DFT results

SnP₂S₆ in #146
functional: r2SCAN+rVV10
mean Bader charge (Sn): 1.65 e
mean Bader charge (P): 1.31 e
mean Bader charge (S): -0.71 e

Y6Si2Bi in Immm
functional: r2SCAN
states at the Fermi level: 0.57 per eV per atom

La2Ni3AgSi4 in P-4m2
functional: r2SCAN
permittivity at 633 nm (ε1): 0.36
permittivity at 633 nm (ε2): 14

ZnNi₃Nb₂ in #69
functional: r2SCAN
resistivity times mean free path along worst axis: 13.3 ×10⁻¹⁶ Ω m²

TaHf₃N in #221
functional: r2SCAN
remark: metallic, and in good metals electrons carry most of the heat
bulk over shear modulus: 1.72
longitudinal sound speed: 4.75 km/s
transverse sound speed: 2.72 km/s
mean sound speed: 3.02 km/s
Debye temperature: 346 K
minimum lattice thermal conductivity: 0.84 W/(m K)

ordered Ga₀.₂Al₀.₈P in #44
functional: r2SCAN shifted to the HSE06 gap
refractive index at long wavelengths: 2.75
electronic permittivity: 7.56
refractive index at 589 nm: 2.94
birefringence at long wavelengths: 0.002
birefringence at 589 nm: 0.004
onset of direct absorption at 1 per μm: 3.48 eV

Co₃TiZr₂ in #74
functional: r2SCAN
magnetic moment: 0.5 μB per atom

LiRuCl6 in C2/m
functional: r2SCAN+rVV10
magnetic moment: 0.0 μB per atom

Ni₂La₃Si₄ in #12
functional: r2SCAN
electrons per atom (filled shells, La 5d): 2.3
band centre from the Fermi level (filled shells, La 5d): -2.37 eV
electrons per atom (filled shells, La 4f): 0.2
band centre from the Fermi level (filled shells, La 4f): -1.69 eV
electrons per atom (filled shells, Ni 3d): 8.9
band centre from the Fermi level (filled shells, Ni 3d): -2.14 eV

ZnIr₉Ti₂ in #123
functional: r2SCAN
states at the Fermi level: 0.97 per eV per atom

RuCaF₆ in #12
functional: r2SCAN+rVV10
quadrupole coupling size (Ru): 242 MHz
highest NQR line (Ru): 72.4 MHz

Na2MgGeO4 in Pc
functional: r2SCAN
electrons per atom (filled shells, Ge 4s): 0.5
band centre from the valence band top (filled shells, Ge 4s): -5.87 eV
electrons per atom (filled shells, Ge 4p): 1.0
band centre from the valence band top (filled shells, Ge 4p): -3.04 eV
electrons per atom (filled shells, O 2p): 5.2
band centre from the valence band top (filled shells, O 2p): -1.36 eV

SnKIO₆ in #149
functional: HSE06
computed band gap: 4.2 eV

La₆Ge₂BiSe₃ in #12
functional: r2SCAN+rVV10
field gradient Vzz (Ge): 1.07 ×10²¹ V/m²
field gradient's asymmetry (Ge): 0.18
quadrupole coupling size (Ge): 5.08 MHz
highest NQR line (Ge): 0.844 MHz
field gradient Vzz (Bi): 5.22 ×10²¹ V/m²
field gradient's asymmetry (Bi): 0.83

Rh₄Sc₇Y₃ in #12
functional: r2SCAN
mean Bader charge (Y): 1.46 e
mean Bader charge (Sc): 0.97 e
mean Bader charge (Rh): -2.80 e

Ni₂₁Ce₂B₆ in #225
functional: r2SCAN
field gradient Vzz (Ce): 0.00 ×10²¹ V/m²
field gradient Vzz (B): 0.26 ×10²¹ V/m²
field gradient's asymmetry (B): 0.00
quadrupole coupling size (B): 0.257 MHz
highest NQR line (B): 0.128 MHz

beta-NiZn in Pm-3m
functional: r2SCAN
absorption of a small sphere in water (400 to 700 nm): 28 μm²/μm³
absorption of a small sphere in water (700 to 1350 nm): 6.0 μm²/μm³

K2TlVSe4 in I-42m
functional: r2SCAN+rVV10
field gradient Vzz (K): -2.45 ×10²¹ V/m²
field gradient's asymmetry (K): 0.19
quadrupole coupling size (K): 3.58 MHz
highest NQR line (K): 1.80 MHz
field gradient Vzz (Tl): -13.3 ×10²¹ V/m²
field gradient's asymmetry (Tl): 0.00

InZnCa₂ in #225
functional: r2SCAN
interband ε2 (3 eV): 6.6
interband ε2 (5 eV): 4.7

RhCo₂Sc₄ in #166
functional: r2SCAN
mean Bader charge (Sc): 1.38 e
mean Bader charge (Co): -1.86 e
mean Bader charge (Rh): -1.80 e

Pd₃MgLa₂Sb₄ in #115
functional: r2SCAN
colour CIELAB (L*): 74
colour CIELAB (a*): 0.00
colour CIELAB (b*): -1
colour CIELAB (C*): 1

Rh₈CoFe₂ in #12
functional: r2SCAN
formation energy: 0.0 eV per atom

Au3Sn2Bi in P21/m
functional: r2SCAN
states at the Fermi level: 0.43 per eV per atom

ScNa₂Cs₃F₉ in #164
functional: r2SCAN
spin polarisation of current: -100 %

SnCdTl₂S₄ in #121
functional: r2SCAN+rVV10 shifted to the HSE06 gap
refractive index at long wavelengths: 2.70
electronic permittivity: 7.29
refractive index at 589 nm: 2.97
birefringence at long wavelengths: 0.133
birefringence at 589 nm: 0.116
onset of direct absorption at 1 per μm: 2.76 eV

Hf2Ni2Cu2InAl in P-4m2
functional: r2SCAN
formation energy: -0.4 eV per atom

CeK₂Se₃ in #12
functional: r2SCAN+rVV10
mean Bader charge (K): 0.80 e
mean Bader charge (Ce): 1.87 e
mean Bader charge (Se): -1.15 e

Cs2ScF5 in P4/mmm
functional: r2SCAN
electron effective mass: 4.40 electron masses

C16H19FO in P21
functional: r2SCAN+rVV10
energy above hull: 132 meV/atom
cohesive energy: 4.83 eV/atom
density: 1.35 g/cm³

ordered KBiSe₀.₅S₁.₅ in #1
functional: r2SCAN
r2SCAN gap without the coupling: 1.59 eV

Rh₅Fe₂Mo in #139
functional: r2SCAN
colour CIELAB (L*): 88
colour CIELAB (a*): 0.00
colour CIELAB (b*): 1
colour CIELAB (C*): 1

FeCoSe₂ in #115
functional: r2SCAN+rVV10
electron density of states mass: 10 m_e
effective density of conduction states at 300 K: 8.1e+20 per cm³
distance to the next conduction band of its spin: 0.00 eV
hole mass: 1.3 m_e
hole density of states mass: 1.4 m_e
effective density of valence states at 300 K: 4.3e+19 per cm³